Computed values

Task: estimate the r²SCAN-D4/SMD//B3LYP-D4 result for the aqueous cleavage of the Ge-Ge bond of Ge(OGeH3)3-GeH3 (a cluster model of germanium under its native oxide) by HF (3 extra explicit H2O, [etchant] = 1 M, associative pathway) (remark: this method missed its lab check).
Answer: Gibbs energy of the product complex relative to the separated reactants (25 °C) 12.3 kJ/mol

Task: estimate the ωB97X-D3(BJ) result for an intermediate of the gas-phase ligand exchange NbCp(CO)4 + AlH3 → NbH(CO)4 + AlH2Cp (in the singlet state, with the new bonds and those yet to be cleaved).
Answer: Al-C distance (bond that the reaction forms) 2.12 Å and Al-C Mayer bond order (bond that the reaction forms) 0.69

Task: estimate the r2SCAN result for the (Ta_Mo–N_S) defect complex in 2H-molybdenum disulfide (P6_3/mmc) (2H, expt. lattice, 0 charge state).
Answer: Bader charge of S (one atom 4.0 Å from the defect's centre) -0.63 e, Bader charge of S (one atom 4.1 Å from the defect's centre) -0.63 e and Bader charge of Mo (one atom 4.1 Å from the defect's centre) 1.26 e

Task: estimate the ωB97X-D3(BJ) result for gaseous ScCl2(NEt2)⁺ (doublet, cation of: dichloro(diethylamido)scandium).
Answer: Hirshfeld charge on the Sc atom 0.66 e, Hirshfeld charge on each Cl atom -0.17 e, Hirshfeld charge on the diethylamido ligand 0.69 e, Hirshfeld spin population on the Sc atom 0.03, Hirshfeld spin population on each Cl atom 0.01 and Hirshfeld spin population on the diethylamido ligand 0.94

Task: estimate the r²SCAN with HSE06 band edges result for a C_Al center in cubic ordered In0.25Al0.75As (P-43m) (ordered alloy) (remark: this method missed its lab check).
Answer: highest stable charge 1 e

Q: What does r²SCAN+rVV10 give for ClF3 on the fluorinated (111) surface of bixbyite Y2O3 carrying 3.1 bridging F atoms per nm² (non-dissociative adsorption, θ = 0.52 nm⁻²) (remark: at best metastable, as a reacted form is lower in r2SCAN+rVV10)?
A: The deformation energy of the surface is 0.66 eV, the deformation energy of the adsorbate is 0.80 eV, the interaction energy of the deformed adsorbate and surface is -3.67 eV, the nonlocal dispersion term of the adsorption energy is -0.24 eV, the zero-point energy change on adsorption is 0.01 eV and the highest harmonic wavenumber of the adsorbate is 567 cm-1.

Task: estimate the RPBE at r²SCAN's lattice result for the (La_Hf–C_O) defect complex in monoclinic hafnium oxide (P2_1/c) (charge -1, at a 4-fold site of O, C1 symmetry, local vibrational mode: the only one, an asymmetric Hf-C-Hf stretch) (remark: its lab check passed, but had no case like this).
Answer: harmonic wavenumber 878 cm-1

Task: estimate the binary-encounter-Bethe (BEB) theory on G0W0 levels//ωB97X-D3(BJ) result for gaseous SiMe(CF3) (name: methyl(trifluoromethyl)silicon) (remark: not checked against measurements).
Answer: electron-impact ionization rate coefficient (Maxwellian electrons, kT = 2 eV) 2.3e-16 m³/s, electron-impact ionization rate coefficient (Maxwellian electrons, kT = 3 eV) 1.8e-15 m³/s, electron-impact ionization rate coefficient (Maxwellian electrons, kT = 5 eV) 1.2e-14 m³/s and electron-impact ionization rate coefficient (Maxwellian electrons, kT = 10 eV) 6.6e-14 m³/s